DFT results

We ran r²SCAN on HSE06 geometries on a Hf substitutional on In neighboring interstitial O (Hf_In–O_i) in IGZO (InGaZnO4) in No. 10 (Ga and Zn ordered in rows, charge 0, spin 1/2, on the In site with 6 O at a mean 2.19 Å, about Cs symmetry, nucleus: In with 6 O at 2.08 to 2.31 Å, 2.08 Å from the atom with the most spin, mean of 2 alike) (remark: this charge is never the stable one) and found that its ¹¹⁵In nuclear quadrupole coupling constant is 231 MHz and its Voronoi spin population of the atom is -0.004 electrons.

When interstitial N (N_i) in c-indium oxide (charge 0, spin 1/2, about C1 symmetry, nucleus: In with 6 O at 2.12 to 2.34 Å and 1 N at 2.13 Å, 2.13 Å from the atom with the most spin) is calculated with r²SCAN on HSE06 geometries, the ¹¹⁵In nuclear quadrupole coupling constant is -212 MHz and the Voronoi spin population of the atom is -0.003 electrons.